{"compound": "clean Mo(110) surface", "system": "surface Mo atom (bonded to 10 Mo, and to C and O of the adsorbate; 0.1 Å above the adsorbate-free surface's top heavy atom; one of 6 alike) beside the adsorbed product of the step W(CO)6 → W(CO)5* + CO*, coverage 0.89 per nm²", "method": "r2SCAN on r2SCAN+rVV10 geometries", "remark": "the product may have lower forms", "ground-state QTAIM charge of Mo [e]": 0.29, "net Bader charge of the core-ionized molybdenum atom, core-hole charge included [e]": -0.16, "initial-state Mo 3d5/2 CLS range over like atoms (max − min) [eV]": 0.33}